{"compound": "PaOs2", "space_group": "Fd-3m", "method": "r²SCAN", "shear modulus [GPa]": 12, "Young's modulus (Y) [GPa]": 34}